compound, space group, system, method, remark, result
beta-Si3N4, -, "magnesium–silicon defect pair (Mg_Si–Si_N), 3-coordinate N site, mean N–Si bond length 1.73 Å, spin-only moments 1 μB (charge 0) and 0 μB (charge -1), charge 0 in a higher-lying local minimum", DD-r2SCAN, it has rearranged away from the named sites; such values missed their lab check, vertical emission energy if radiative (electron capture at charge 0) 1.78 eV; vertical photoionization energy (electron release from charge -1) 3.94 eV; vertical emission energy if radiative (hole capture at charge -1) 3.01 eV; vertical photoionization energy (hole release from charge 0) 5.17 eV
wurtzite AlN, P63mc, "W on Al's site, net spin 1 μB at charge +2 and 2 μB at charge +1", HSE06, such energies were too low in their lab check, vertical emission energy if radiative (electron capture at charge +2) 2.53 eV; vertical photoionization energy (electron release from charge +1) 4.12 eV; vertical emission energy if radiative (hole capture at charge +1) 1.47 eV; vertical photoionization energy (hole release from charge +2) 3.06 eV
wurtzite GaN, -, "scandium–nitrogen defect pair (Sc_Ga–N_i), spin-polarized, total moment 2 μB at charge state +1 and 1 μB at charge state 0", HISS, such values missed their lab check, vertical emission energy if radiative (electron capture at charge +1) 0.88 eV; vertical photoionization energy (electron release from charge 0) 3.43 eV; vertical emission energy if radiative (hole capture at charge 0) 0.63 eV; vertical photoionization energy (hole release from charge +1) 3.18 eV
monoclinic ZrO2, "P2_1/c, no. 14", "magnesium atom occupying a zirconium lattice site (Mg_Zr), spin-polarized, total moment 1 μB at charge state -1 and 0 μB at charge state -2", DD-r2SCAN, one charge is never the lowest (negative U); such values missed their lab check, vertical emission energy if radiative (electron capture at charge -1) 3.04 eV
β-Ga2O3, -, "gold atom occupying a gallium lattice site (Au_Ga), at the Ga site with 6 O neighbors (average distance 2.00 Å), spin moment 0 μB in the 0 charge state and 1 μB in the -1 charge state", DD-r2SCAN, the host also self-traps holes; such values missed their lab check, vertical emission energy if radiative (hole capture at charge -1) 2.34 eV; vertical photoionization energy (hole release from charge 0) 5.23 eV
zinc-blende AlAs, "F-43m, no. 216", "aluminum-on-arsenic antisite (Al_As), spin-polarized, total moment 3 μB at charge state +1 and 2 μB at charge state 0", HISS, such values missed their lab check, vertical emission energy if radiative (electron capture at charge +1) 1.08 eV; vertical photoionization energy (electron release from charge 0) 1.76 eV; vertical emission energy if radiative (hole capture at charge 0) 0.61 eV; vertical photoionization energy (hole release from charge +1) 1.30 eV
diamond-cubic Ge, "Fd-3m, no. 227", "carbon–nitrogen defect pair (C_Ge–N_Ge), spin-polarized, total moment 1 μB at charge state -2 and 0 μB at charge state -3", HISS, it has rearranged away from the named sites; one charge is never the lowest (negative U); such values missed their lab check, vertical emission energy if radiative (electron capture at charge -2) 0.09 eV; vertical photoionization energy (electron release from charge -3) 0.36 eV; vertical emission energy if radiative (hole capture at charge -3) 0.70 eV; vertical photoionization energy (hole release from charge -2) 0.97 eV
C, Fd-3m, "Cd on C's site, net spin 2 μB at charge 0 and 1 μB at charge -1", r2SCAN, such energies were too low in their lab check, vertical emission energy if radiative (electron capture at charge 0) 2.14 eV; vertical photoionization energy (electron release from charge -1) 2.31 eV; vertical emission energy if radiative (hole capture at charge -1) 2.05 eV; vertical photoionization energy (hole release from charge 0) 2.22 eV
zinc-blende SiGe, -, "germanium divacancy (Vac_Ge–Vac_Ge), ordered compound, not a random alloy, M_tot(q = -1) = 1 μB, M_tot(q = -2) = 0 μB", r2SCAN, the same atoms are lower as another defect; such energies were too low in their lab check, vertical emission energy if radiative (electron capture at charge -1) 0.15 eV; vertical photoionization energy (electron release from charge -2) 0.38 eV; vertical emission energy if radiative (hole capture at charge -2) 0.39 eV; vertical photoionization energy (hole release from charge -1) 0.62 eV
monoclinic HfO2, -, "titanium–vacancy defect pair (Ti_Hf–Vac_O), at the O site with 3 Hf neighbors (average distance 2.08 Å), spin moment 1 μB in the +1 charge state and 2 μB in the 0 charge state", HSE06, such energies were too low in their lab check, vertical emission energy if radiative (electron capture at charge +1) 0.49 eV; vertical photoionization energy (electron release from charge 0) 2.59 eV
4H-SiC, -, "germanium–vacancy defect pair (Ge_Si–Vac_C), at the h site of Si and the k site of C, spin moment 0 μB in charge state +2 and 1 μB in charge state +1", DD-r2SCAN, such values missed their lab check, vertical emission energy if radiative (electron capture at charge +2) 1.25 eV; vertical photoionization energy (electron release from charge +1) 2.38 eV; vertical emission energy if radiative (hole capture at charge +1) 1.12 eV; vertical photoionization energy (hole release from charge +2) 2.25 eV
alpha-quartz SiO2, -, "magnesium–lithium defect pair (Mg_Si–Li_i), spin-polarized, total moment 2 μB at charge state +1 and 1 μB at charge state 0", DD-r2SCAN, the spin is unsure; such values missed their lab check, vertical emission energy if radiative (electron capture at charge +1) 6.03 eV; vertical photoionization energy (electron release from charge 0) 9.16 eV; vertical emission energy if radiative (hole capture at charge 0) 1.42 eV; vertical photoionization energy (hole release from charge +1) 4.55 eV
diamond cubic Si, Fd-3m, "As on Si's site next to Sb on Si's site, net spin 0 μB at charge +2 and 1 μB at charge +1", r2SCAN, the pair isn't bound at some charges; such energies were too low in their lab check, vertical emission energy if radiative (electron capture at charge +2) 0.29 eV; vertical photoionization energy (electron release from charge +1) 0.35 eV; vertical emission energy if radiative (hole capture at charge +1) 0.42 eV; vertical photoionization energy (hole release from charge +2) 0.49 eV
rhombohedral LaAlO3, "R-3c, no. 167", "aluminum vacancy defect (Vac_Al), spin-polarized, total moment 3 μB at charge state +2 and 2 μB at charge state +1", HISS, the same atoms are lower as another defect; the spin is unsure; such values missed their lab check, vertical emission energy if radiative (electron capture at charge +2) 3.48 eV; vertical photoionization energy (hole release from charge +2) 2.68 eV
HfZrO4, "Pc, no. 7", "tantalum atom occupying a hafnium lattice site (Ta_Hf), spin-polarized, total moment 0 μB at charge state +1 and 1 μB at charge state 0", HSE06, such energies were too low in their lab check, vertical emission energy if radiative (electron capture at charge +1) 0.12 eV; vertical photoionization energy (electron release from charge 0) 1.89 eV
zinc-blende GaAs, "F-43m, no. 216", "oxygen–vacancy defect pair (O_As–Vac_As), M_tot = 0 μ_B at q = +2, M_tot = 1 μ_B at q = +1, metastable state at q = +2", DD-r2SCAN, one charge is never the lowest (negative U); such values missed their lab check, vertical emission energy if radiative (electron capture at charge +2) 0.53 eV; vertical photoionization energy (hole release from charge +2) 0.82 eV